Calculated properties

formula & symmetry & case & functional & remark & segregation energy at the site closest to the fault plane (negative = bound) [eV] & E_seg at the most stable site near the fault, negative for binding [eV] \\
\hline
RhAl & Pm-3m, #221 & substitutional Ni on the Al sublattice at an anti-phase boundary on (110), R = 1/2[1-11], after in-plane sliding away from the ideal structure & PBEsol on r²SCAN geometries & not checked against measurements; this method finds another magnetic state & 0.454 & 0.287 \\